Calculated properties

a dangling bond on an O atom bonded to two Hf, near the interface between amorphous HfO2 and 1L WS2 (1.2 Å into the amorphous HfO2 from interface 1) was studied in HSE06+D3(BJ) (remark: one site in one model; this method missed its lab check), where its transition level above valence band of monolayer WS2 (0/-1) equals 0.00 eV.